Calculated properties

Task: estimate the r²SCAN result for tetragonal Mn₇PtN₂ [P4/mmm].
Answer: plasma energy ħω_p 1.91 eV, rms Fermi velocity ⟨v_F²⟩^(1/2) 1.88 ×10⁵ m/s, ρ0λ product 28.0 ×10⁻¹⁶ Ω m², plasma frequency along the direction where it is lowest 0.41 eV, maximum Drude plasma frequency 2.32 eV and best-axis ρλ 19.1 ×10⁻¹⁶ Ω m²

Task: estimate the r²SCAN result for Re3Fe2 [P4132].
Answer: plasma energy ħω_p 2.53 eV, rms Fermi velocity ⟨v_F²⟩^(1/2) 2.01 ×10⁵ m/s, ρ0λ product 17.0 ×10⁻¹⁶ Ω m² and current spin polarization 35 %

Q: What does r²SCAN give for monoclinic Co₅Pt₇ [Cm]?
A: The plasma energy ħω_p is 4.71 eV, the rms Fermi velocity ⟨v_F²⟩^(1/2) is 4.40 ×10⁵ m/s, the ρ0λ product is 12.1 ×10⁻¹⁶ Ω m², the plasma frequency along the direction where it is lowest is 4.04 eV, the maximum Drude plasma frequency is 5.03 eV and the best-axis ρλ is 10.7 ×10⁻¹⁶ Ω m².

Q: What does r²SCAN give for hexagonal HfNbB₄ [P6/mmm]?
A: The plasma energy ħω_p is 6.94 eV, the rms Fermi velocity ⟨v_F²⟩^(1/2) is 8.86 ×10⁵ m/s, the ρ0λ product is 9.30 ×10⁻¹⁶ Ω m², the plasma frequency along the direction where it is lowest is 6.62 eV, the maximum Drude plasma frequency is 7.10 eV and the best-axis ρλ is 8.81 ×10⁻¹⁶ Ω m².

Task: estimate the r²SCAN result for MgPd3B [Cm].
Answer: plasma energy ħω_p 3.71 eV, rms Fermi velocity ⟨v_F²⟩^(1/2) 5.83 ×10⁵ m/s, ρ0λ product 23.0 ×10⁻¹⁶ Ω m², plasma frequency along the direction where it is lowest 3.09 eV, maximum Drude plasma frequency 4.31 eV and best-axis ρλ 18.8 ×10⁻¹⁶ Ω m²

Q: What does r²SCAN give for tetragonal HfMoAg [P4/nmm]?
A: The plasma energy ħω_p is 4.35 eV, the rms Fermi velocity ⟨v_F²⟩^(1/2) is 5.44 ×10⁵ m/s, the ρ0λ product is 14.7 ×10⁻¹⁶ Ω m², the plasma frequency along the direction where it is lowest is 3.84 eV, the maximum Drude plasma frequency is 4.59 eV and the best-axis ρλ is 13.7 ×10⁻¹⁶ Ω m².

Q: What does r²SCAN give for tetragonal La₂Pd₄Au₂Ge [I4/mmm]?
A: The plasma energy ħω_p is 4.36 eV, the rms Fermi velocity ⟨v_F²⟩^(1/2) is 6.14 ×10⁵ m/s, the ρ0λ product is 17.0 ×10⁻¹⁶ Ω m², the plasma frequency along the direction where it is lowest is 3.75 eV, the maximum Drude plasma frequency is 5.38 eV and the best-axis ρλ is 12.6 ×10⁻¹⁶ Ω m².

Task: estimate the r²SCAN result for orthorhombic SrNi₄As₂ [Cmmm].
Answer: plasma energy ħω_p 3.68 eV, rms Fermi velocity ⟨v_F²⟩^(1/2) 3.03 ×10⁵ m/s, ρ0λ product 12.6 ×10⁻¹⁶ Ω m², plasma frequency along the direction where it is lowest 3.38 eV, maximum Drude plasma frequency 4.07 eV and best-axis ρλ 9.74 ×10⁻¹⁶ Ω m²

Task: estimate the r²SCAN result for MgTiZnIn [Pmmm].
Answer: plasma energy ħω_p 3.33 eV, rms Fermi velocity ⟨v_F²⟩^(1/2) 5.01 ×10⁵ m/s, ρ0λ product 24.3 ×10⁻¹⁶ Ω m², plasma frequency along the direction where it is lowest 2.64 eV, maximum Drude plasma frequency 3.67 eV and best-axis ρλ 18.9 ×10⁻¹⁶ Ω m²

Q: What does r²SCAN give for monoclinic Ca₈MgRh₂ [C2/m]?
A: The plasma energy ħω_p is 2.66 eV, the rms Fermi velocity ⟨v_F²⟩^(1/2) is 3.68 ×10⁵ m/s, the ρ0λ product is 27.2 ×10⁻¹⁶ Ω m², the plasma frequency along the direction where it is lowest is 2.52 eV, the maximum Drude plasma frequency is 2.87 eV and the best-axis ρλ is 22.8 ×10⁻¹⁶ Ω m².

Q: What does r²SCAN give for orthorhombic In₃AsS₂ [Immm]?
A: The plasma energy ħω_p is 5.19 eV, the rms Fermi velocity ⟨v_F²⟩^(1/2) is 9.49 ×10⁵ m/s, the ρ0λ product is 18.0 ×10⁻¹⁶ Ω m², the plasma frequency along the direction where it is lowest is 4.34 eV, the maximum Drude plasma frequency is 6.37 eV and the best-axis ρλ is 12.3 ×10⁻¹⁶ Ω m².

Task: estimate the r²SCAN result for orthorhombic Y₃Ir₂Sn₃ [Cmcm].
Answer: plasma energy ħω_p 2.93 eV, rms Fermi velocity ⟨v_F²⟩^(1/2) 3.91 ×10⁵ m/s, ρ0λ product 24.2 ×10⁻¹⁶ Ω m², plasma frequency along the direction where it is lowest 2.27 eV, maximum Drude plasma frequency 3.80 eV and best-axis ρλ 16.6 ×10⁻¹⁶ Ω m²